First-principles data

| Formula | Symmetry | Method | Shortest Ta–Ru bond length [angstrom] | Shortest Sc–Ru bond length [angstrom] |
|---|---|---|---|---|
| orthorhombic Ru$_{6}$TaSc$_{5}$ | Cmmm, #65 | r²SCAN | 2.69 | 2.73 |